DFT (r2SCAN) run on amorphous In-Zn-O with In:Zn = 1:5, O atom (bonded to 4 Zn; 3.18 Å from the defect) at an O vacancy holding two H (charge +2; as one H on metal and a hydroxyl; the missing O was bonded to 2 In and 2 Zn; nearest metals Zn at 1.9 Å, Zn at 1.9 Å, In at 2.6 Å, In at 2.9 Å and Zn at 3.3 Å) (remark: not checked against measurements; a learned potential made the glass; without the cell's charged background, about 0.2 eV higher per unit of positive charge; with the core hole its sign may differ) finished: O 1s binding energy shift without final-state effects, relative to the O average in the defect-free film = -0.03 eV, initial-state O 1s core-level binding energy shift relative to the same atom in the defect-free structure = -0.02 eV